Simulation summary

* GaAs (gallium(III) arsenide), Ga antisite on the As site, total magnetization (μB): 1 for q = -1, 0 for q = -2: HISS (remark: such values missed their lab check) E_rel (q = -1, from the q = -2 geometry) 0.25 eV, S (q = -1, from the q = -2 geometry) 13, effective phonon frequency ħΩ for charge state -1 in the -1/-2 configuration coordinate diagram 18 meV, E_rel (q = -2, from the q = -1 geometry) 0.31 eV, S (q = -2, from the q = -1 geometry) 14, effective phonon frequency ħΩ for charge state -2 in the -1/-2 configuration coordinate diagram 22 meV
* rhombohedral barium titanium oxide, N substitutional on O: DD-RSH-CAM (remark: an unsure finite-size correction; this method missed its lab check) transition level ε(4+/5+) measured from the VBM 1.44 eV, transition level ε(4+/5+) measured down from the CBM 3.75 eV
* amorphous multicomponent oxide with In, Ga and Zn cations in a mole ratio of 5:1:6, O atom (bonded to 1 In, 1 Ga and 2 Zn; 3.32 Å from the defect) at an O vacancy holding one H (charge +1; as H on metal; the missing O was bonded to 4 Zn; nearest metals Zn at 1.9 Å, Zn at 1.9 Å, Zn at 1.9 Å, Zn at 2.2 Å and Ga at 3.4 Å): r²SCAN (remark: not checked against measurements; a learned potential made the glass; without the cell's charged background, about 0.2 eV higher per unit of positive charge; with the core hole its sign may differ) ΔE_B(O 1s, initial state) with respect to the pristine-film O average 0.97 eV, ΔE_B(O 1s, initial state) with respect to the same site in the defect-free cell 0.08 eV
* hydroxylated monoclinic HfO2(-111), with 2.3 terminal OH and 2.3 bridging OH per nm², reaction O-SiH(NMe2)2* + H2O → O-SiH(NMe2)(OH)* + HNMe2 (co-reactant's ligand exchange; following O-H* + SiH(NMe2)3 → O-SiH(NMe2)2* + HNMe2; the grafted Si is bonded to one O of the surface), 1.31 nm² cell: r2SCAN+rVV10 ΔE_ZPE for the forward barrier from the adsorbed state -0.06 eV, zero-point energy of the transition state relative to that of the isolated reactants 0.06 eV, ZPE correction to E_ads (before reaction) 0.12 eV, zero-point vibrational energy (ZPVE) correction to the energy of reaction, from separated reactants to separated products 0.11 eV
* amorphous multicomponent oxide with In, Ga and Zn cations in a mole ratio of 2:3:1, O atom (bonded to 2 In and 1 Ga; 3.02 Å from the defect) at interstitial H (charge -1; as H on metal; nearest metals Ga at 1.9 Å, In at 1.9 Å, Ga at 3.0 Å, Ga at 3.2 Å and Ga at 3.3 Å): HSE06 on r2SCAN geometries (remark: such values missed their lab check; a learned potential made the glass; usually not the lowest form at this charge) ¹⁷O quadrupolar coupling constant C_Q 5.65 MHz
* elementary step HCOOH* → HCO* + OH* over Mo(110) at an (EtCp) precoverage of 2.3 per nm², supercell area of 1.75 nm²: harmonic transition-state theory on rev-vdW-DF2 (remark: this method missed its lab check on clean surfaces' barriers) log10 k_fwd (s⁻¹) at 200 °C 9.8, log10 k_fwd (s⁻¹) at 300 °C 10.4, log10 k_fwd (s⁻¹) at 400 °C 10.9, log10 k_b (s⁻¹ per site, unit coverages) at 300 °C -1.4
* the reaction Al(CH3CH(CH2)CH3)2(CH3O)* → Al(CH3CH(CH2)CH3)2* + CH3O* on Al-terminated D023-ZrAl3(110): harmonic transition-state theory on optB88-vdW//rev-vdW-DF2 (remark: the same calculation in rev-vdW-DF2 missed its lab check on barriers) log10 k_fwd (s⁻¹) at 200 °C 5.5, log10 k_fwd (s⁻¹) at 300 °C 6.9, log10 k_fwd (s⁻¹) at 400 °C 7.9, log10 k_b (s⁻¹ per site, unit coverages) at 300 °C 7.3, log10 of the reaction probability per incident gas molecule at 300 °C 0.0
* amorphous Si2N2O with 1.7 NH2, 3.4 OH and 3.4 NH per nm², after replacing 3.4 OH per nm² by Br, 1.18 nm² supercell: RPBE//r2SCAN+rVV10 (remark: one patch of a glass that a learned potential made; the starting surface has a lower form) vacuum potential energy step change from the unmodified surface, relative to the deep-slab potential 0.24 eV
* GaN(0001) with OH on three of every four top Ga atoms and H₂O on the fourth, with adsorbed C₂H₄, molecular adsorption, coverage 0.95 nm⁻²: r2SCAN+rVV10 (remark: the slab has an unscreened polarization field; the surface is metastable, as it has a lower form) closest-contact distance between adsorbate C and surface H atoms not bonded to each other 2.36 Å, largest change in C-C bond length on adsorption 0.003 Å, largest change in C-H bond length on adsorption 0.001 Å
* the reaction CH2CHCHC* → CHCHCHC* + H* on Ni/Si-terminated NiSi(010) (axes b < a < c): rev-vdW-DF2 (remark: this method missed its lab check) activation energy from the adsorbed reactant 0.91 eV
* the reactant complex of the gas-phase ligand exchange WO(C2H5)F3 + Zn(C2H5)2 → WO(C2H5)2F2 + Zn(C2H5)F, singlet: r2SCAN-D4//ωB97X-D3(BJ) (remark: not checked against measurements) H(298 K) − ΣH(free reactants, 298 K) -20.7 kJ/mol
* amorphous Ga-Zn mixed oxide with a molar Ga-to-Zn ratio of 1:5, Zn atom (bonded to 4 O; 3.64 Å from the defect) at interstitial H (charge -1; as H on metal; nearest metals Zn at 1.6 Å, Zn at 1.7 Å, Zn at 3.1 Å, Zn at 3.5 Å and Ga at 3.5 Å): r²SCAN (remark: not checked against measurements; a learned potential made the glass; usually not the lowest form at this charge; includes a lasting rearrangement of the glass; without the cell's charged background, about 0.2 eV higher per unit of positive charge; with the core hole its sign may differ) ΔE_B(Zn 1s, initial state) with respect to the pristine-film Zn average 0.27 eV, ΔE_B(Zn 1s, initial state) with respect to the same site in the defect-free cell -0.02 eV
* F absorbed interstitially beneath the Si-terminated (021) surface of C49 TiSi₂, axes a < c < b, the most weakly bound atom of an adsorbed layer of 4.9 F atoms/nm² (4 per cell), with the others left on the surface, most stable site up to 2.37 Å deep: RPBE on rescaled rev-vdW-DF2 geometries (remark: the same calculation in rev-vdW-DF2 missed its lab check on pure metals; the real surface would probably be partly covered by its own adatoms; metastable, as a structure with a displaced host atom lies over 1 eV lower) energy difference ΔE with respect to F at the surface adsorption site 4.07 eV
* gaseous Ge(OH)3, name: trihydroxogermanium: binary-encounter-Bethe (BEB) theory on G0W0 levels//ωB97X-D3(BJ) (remark: not checked against measurements) Maxwellian electron-impact ionization rate coefficient at T_e = 2 eV 1.7e-16 m³/s, Maxwellian electron-impact ionization rate coefficient at T_e = 3 eV 1.5e-15 m³/s, Maxwellian electron-impact ionization rate coefficient at T_e = 5 eV 1e-14 m³/s, Maxwellian electron-impact ionization rate coefficient at T_e = 10 eV 5.7e-14 m³/s
* 3C-silicon carbide (F-43m, cubic), native Si interstitial, 3C polytype, charge 0, C2v symmetry, local vibrational mode: the 2nd highest of 4, mostly of atoms other than the defect's Si: PBEsol at r2SCAN's lattice (remark: may lie within the host's longitudinal optical band) harmonic vibrational wavenumber 974 cm^-1
* gas-phase oxidative addition MoHCp(CO)2 + HCl → MoH2CpCl(CO)2: ωB97M-V//ωB97X-D3(BJ) (remark: this method missed its lab check on transition metals' reaction enthalpies) enthalpy change from reactants to products at 298 K -128.8 kJ/mol, ΔG_r at 1 bar and 100 °C -74.2 kJ/mol, ΔG_r at 1 bar and 200 °C -59.5 kJ/mol, ΔG_r at 1 bar and 300 °C -44.8 kJ/mol, ΔG_r at 1 bar and 400 °C -30.2 kJ/mol
* clean (100) surface of copper, surface Cu atom (bonded to 8 Cu, and to Cl of the adsorbate; 0.1 Å above the adsorbate-free surface's top heavy atom; one of 5 alike) beside reacted SiH2Cl2 (split into ClH2Si (on Cu) and Cl (on Cu)), at a coverage of 0.99/nm²: r2SCAN on r2SCAN+rVV10 geometries (remark: other products may be lower) ground-state Bader charge of Cu 0.10 e, Bader charge of Cu with the core hole (hole charge included) 0.58 e
* an O vacancy near the interface of Al2O3 on Ge(001), 6.0 Å into the amorphous Al2O3 from interface 2, the lower (001) face of Ge against Al2O3, at a site bonded to 3 Al: TASK (remark: one site in one model; includes a wider rearrangement of the stack; not converged with the cell's size; a lower structure may be missing; the same calculation in HSE06 missed its lab check) defect effective U parameter centered on charge state +1 0.06 eV
* SiCl₂SiCl₃* dissociation into SiCl₃* and SiCl₂* on the Si/Ti-terminated Ti₅Si₃(0001) surface: rev-vdW-DF2 (remark: this method missed its lab check; the program warned about an electronic state) activation energy from the adsorbed reactant 0.34 eV
* reaction CoCl₂ + HN(CH₃)₂ → Co(N(CH₃)₂)Cl + HCl in the gas phase: collision-limit rate theory on r2SCAN-D4//ωB97X-D3(BJ) (remark: the same calculation in ωB97M-V missed its lab check on rates; no saddle was found, and the real rate may be far lower; the pair may be trapped as a complex) log10 of an upper limit on the rate constant (cm³ molecule⁻¹ s⁻¹) at 100 °C in the high-pressure limit -18.2, log10 of an upper limit on the rate constant (cm³ molecule⁻¹ s⁻¹) at 200 °C in the high-pressure limit -16.3, log10 of an upper limit on the rate constant (cm³ molecule⁻¹ s⁻¹) at 300 °C in the high-pressure limit -15.0, log10 of an upper limit on the rate constant (cm³ molecule⁻¹ s⁻¹) at 400 °C in the high-pressure limit -14.0
* CdI2-type hafnium disulphide, Re substitutional on Hf: r2SCAN+rVV10 (remark: the spin is unsure) no. of unpaired electrons for defect charge +2 1, no. of unpaired electrons for defect charge +1 2, no. of unpaired electrons for defect charge 0 3, no. of unpaired electrons for defect charge -1 2, no. of unpaired electrons for defect charge -2 1, local magnetic moment on the Re atom in charge state +2, within its PAW sphere 1.15 μ_B
* one adsorbed Al atom on an Ag(110) substrate: transition-state theory on r2SCAN+rVV10 (remark: this method missed its lab check on barriers) jump rate per path along the easiest diffusion direction at 25 °C 8.5e+08 s⁻¹, jump rate per path along the easiest diffusion direction at 100 °C 4.4e+09 s⁻¹, jump rate per path along the easiest diffusion direction at 250 °C 2.9e+10 s⁻¹, jump rate per path along the easiest diffusion direction at 400 °C 8.3e+10 s⁻¹
* Al₃Ti (titanium trialuminide) (I4/mmm, tetragonal), freestanding 2.88-nm-thick (101)-oriented thin film, D0₂₂ structure, 33 atomic layers, Al-terminated on both faces with the cut 0.87 Å above the next Al layer, 300 K, current along [1-1-1]: PBEsol on rescaled r2SCAN geometries (remark: not checked against measurements) ballistic electrical conductance per unit width with a rigid -0.2 eV shift of the Fermi level 19.3 G₀/nm, ballistic electrical conductance per unit width with a rigid -0.1 eV shift of the Fermi level 17.4 G₀/nm, ballistic electrical conductance per unit width with a rigid +0.1 eV shift of the Fermi level 13.7 G₀/nm, ballistic electrical conductance per unit width with a rigid +0.2 eV shift of the Fermi level 11.3 G₀/nm
* C_O with added H near the a-HfO₂/a-InGaZnO₄ interface, distance from interface 2 into the amorphous InGaZnO₄: 3.7 Å: HSE (remark: one site in one model) total spin magnetization in charge state +4 1 μ_B, highest Hirshfeld atomic spin density, on O, q = +4 0.24 μ_B
* zircon-type hafnium orthosilicate, Y substitutional on Hf adjacent to an Y substitutional on Hf, most stable geometry for each charge state: HSEsol (remark: the pair may not be bound; not checked against measurements) transition level ε(2-/-) measured from the VBM 0.75 eV, d(E_T − E_V)/dp, -1/-2 level 2 meV/GPa, rate of change with pressure of E_C − E_T for the (-1/-2) level 20 meV/GPa
* reaction Mo(C6H6)2(g) + 2 SiH3N(CH3)2(g) → MoSi2(s) + C6H6(g) + 2 CH3NCH2(g) + 3 C2H2(g) + 4 H2(g): r2SCAN+rVV10//rev-vdW-DF2 (remark: this method missed its lab check, putting depositions too far uphill) ΔE_el for the reaction 7.43 eV, Gibbs reaction energy at 200 °C, all gases at 1 bar each 1.96 eV, Gibbs reaction energy at 300 °C, all gases at 1 bar each 0.97 eV, Gibbs reaction energy at 400 °C, all gases at 1 bar each -0.02 eV
* reaction Ni(cyclo[CCHCHCHCH])(Cp)* → Ni(Cp)* + cyclo[CCHCHCHCH]* on Ni(111): harmonic transition-state theory on rev-vdW-DF2 (remark: this method missed its lab check on barriers; an adsorbate's ring lies on the surface, and has nearly left its metal; no saddle, and the path may rise further) log10 k_fwd (s⁻¹) at 200 °C 4.6, log10 k_fwd (s⁻¹) at 300 °C 6.0, log10 k_fwd (s⁻¹) at 400 °C 7.0
* decomposition of adsorbed Al(CH₃)F₂ to adsorbed AlF₂ and adsorbed CH₃ on the Pt(111) surface: RPBE//rev-vdW-DF2 (remark: this method puts whole depositions too far uphill; a bond is so stretched that an adsorbate may be little more than its pieces) surface reaction energy ΔE, each adsorbate in its own cell -0.40 eV
* H-covered (000-1) surface of GaN, neutral Be atom on Ga's site, 0.75 ML H coverage, 1.05 nm² surface cell: RPBE//r2SCAN+rVV10 (remark: r2SCAN+rVV10 missed its lab check; may include the trapping of the dopant's carrier; the polar slab has an unscreened field) E_seg (layer 6 → layer 2), negative if favorable -0.63 eV, segregation energy to the 4th atomic layer from the 6th (negative = energetically favored) 0.00 eV
* amorphous In-Zn mixed oxide with a molar In-to-Zn ratio of 5:1, In atom (neighbours O at 2.12, 2.14, 2.16, 2.17, 2.19 and 2.28 Å; nearest metal In at 3.13 Å; 2.7 Å from the defect) at interstitial H (charge +1; as a hydroxyl; nearest metals In at 2.6 Å, In at 2.7 Å, In at 2.7 Å, In at 2.8 Å and In at 2.8 Å): r²SCAN (remark: not checked against measurements; a learned potential made the glass; without the cell's charged background, about 0.2 eV higher per unit of positive charge; with the core hole its sign may differ) ΔE_B(In 1s, initial state) with respect to the pristine-film In average -0.37 eV, ΔE_B(In 1s, initial state) with respect to the same site in the defect-free cell 0.27 eV
* TiSi₂O₆ (amorphous), reaction Si-O + H2O → Si-OH + H-O of one molecule with one Si-O bond, one representative site, d(Si–O) = 1.61 Å, ∠Si–O–Si = 134°, attacked Si bound to 4 O, leaving O to 2 Si: PBE0-D3(BJ) on r2SCAN+rVV10 geometries (remark: barely checked against measurements; a learned potential made the glass; other bonds change too; probably about 0.2 eV too low, to judge by coupled cluster on molecules; the search is unsure in glasses with a metal; includes the molecule's move from another atom, where it may react more easily; the attacked bond doesn't fully break) transition-state energy above the molecule's lowest state beside the bond 2.16 eV
* AlN (aluminum nitride), Y substitutional on Al adjacent to a Mg substitutional on Al, most stable geometry for each charge state: HSE (remark: not checked against measurements) change in defect formation energy at -1.5% volumetric strain under hydrostatic deformation, charge state -1, Fermi level at the VBM 344 meV, change in defect formation energy at +1.5% volumetric strain under hydrostatic deformation, charge state -1, Fermi level at the VBM -340 meV, change in defect formation energy at -2% biaxial strain in the (001) plane for charge state -1, with the Fermi level at the VBM 1034 meV, change in defect formation energy at +2% biaxial strain in the (001) plane for charge state -1, with the Fermi level at the VBM -1080 meV, ΔE_form (-1% strain, uniaxial stress ∥ [100], q = -1, E_F at VBM, most stable orientation) 184 meV, ΔE_form (+1% strain, uniaxial stress ∥ [100], q = -1, E_F at VBM, most stable orientation) -204 meV